Q: What does N12 give for Pb substituting for Si in PtGaSi [F-43m] (1 in 8)?
A: The substitution energy is 1.47 eV.